First-principles data

| compound | symmetry | case | functional | remark | shortest distance between two atoms [Å] |
|---|---|---|---|---|---|
| Ag$_2$CeYSe$_4$ | C2/m | - | DFT (PBEsol) | - | 2.779 |
| monoclinic ZrO$_2$ | P2$_1$/c | - | DFT-LDA | - | 2.041 |
| Ti$_6$CN$_5$ | C2/m | - | DFT (PBE) | - | 2.091 |
| FePtSi2 | P21 | - | DFT (PBE) | - | 2.407 |
| V$_2$SbTeS | P2$_1$/m | - | DFT (PBEsol) | - | 2.275 |
| Y2Al3SnSi | Cm | - | DFT (PBEsol) | - | 2.604 |
| FeAl(110) surface | Pm$\bar{3}$m | 4.1 Å film | DFT (PBE) | doubtful | 2.571 |
| GaAlAsP | Cm | - | r2SCAN meta-GGA | - | 2.361 |
| RhSi | P2$_1$/c | - | DFT (PBE) | - | 2.421 |
| Na$_2$ZnSnO$_4$ | C2/m | - | DFT (PBEsol) | - | 2.058 |
| Ba$_2$LaTaO$_6$ | C2/m | - | DFT (PBE) | - | 2.022 |
| Ru$_3$Co | C2/m | - | DFT (PBEsol) | - | 2.538 |
| ZrTa$_2$Ga$_9$ | C2/m | - | DFT (PBEsol) | - | 2.678 |
| NiAl$_2$ | P2$_1$/m | - | DFT (PBE) | - | 2.487 |
| M-YNbO$_4$ | - | - | DFT (PBEsol) | - | 1.854 |
| YAl$_2$N$_3$ | P2$_1$/m | - | r2SCAN meta-GGA | - | 1.916 |